| Crystal | Case | Method | Y–H distance (center to ligand) [Å] | H–Y–H interatomic angle [deg] |
|---|---|---|---|---|
| gaseous YH2⁻ | singlet, anion of: yttrium dihydride | ωB97X-D3(BJ) | 2.036 | 112 |